Simulation summary

[SCAN] C7H8N4Te (P2_1): calculated band gap = 1.84 eV
[HSE06] TaLaMg2O6 (R-3): volume = 12.8 Å³/atom
[PBEsol] In2SnGeGa2Se6 (Amm2): density of states within about 0.4 eV of the Fermi level = 0.379 states/eV per atom
[rMS-RPBEl] SnCd4Te5 (R-3m): density of states within about 0.2 eV of the Fermi level = 0.178 states/eV per atom
[PBEsol] Zn3CaSe3Te (R3m): volume = 26.5 Å³/atom
[PBEsol+DMFT] RhNi7 (Fm-3m): largest lasting moment of a d shell in the paramagnet = 0.415 μB, largest instantaneous moment of a d shell = 1.222 μB, mass enhancement of the quasiparticles = 2.096
[rVV10] CoRh5 (P-3m1), under biaxial strain of +1% in the (0001) plane: density of states within about 0.2 eV of the Fermi level = 1.464 states/eV per atom, spin polarisation near the Fermi level = -8.80 %, largest spin moment on one atom = 1.819 μB, orbital moment of the most magnetic element = 0.116 μB, energy relative to the unstrained cell = 4.429 meV/atom, mean in-plane stress, positive in tension = 4.884 GPa
[HSE06] Ni10Pd4CoFe (C2/m), uniaxial [010] strain of +1%, laterally clamped: density of states within about 0.4 eV of the Fermi level = 0.323 states/eV per atom, spin polarisation near the Fermi level = -34.13 %, largest spin moment on one atom = 3.411 μB
[HSE12] La4WAs2Te (P2/m): calculated band gap = 0.00 eV
[HSE06+D3(BJ)] C6Al2Cl10N2S4 (P-1) (remark: doubtful): hole mass (harmonic mean over directions) = 3.317 m_e
[PBEsol] CaZn2O3 (Immm), at 20 GPa: volume = 10.2 Å³/atom
[optB88-vdW] nickel orthotitanate (Ni2TiO4) (Fd-3m): largest spin moment on one atom = 1.526 μB